Computed values

## AgTa2F12 (space group P-1)
PET-OMat corrected by r2SCAN+rVV10 results
remark: an upper limit
log ionic conductivity of F (or its upper limit) at 800 K in the perfect crystal: -2.32 log₁₀ of S/cm